O12Sc6Te (space group R-3), substitutional Ga impurity at the Sc site, 1-in-12 replacement by HSE06 -> substitution energy E_sub 5.09 eV
KYRuH6 (space group F-43m) by HSE06 -> calculated largest energy gap near the Fermi level 3.692 eV, calculated E_LUMO − E_HOMO 3.692 eV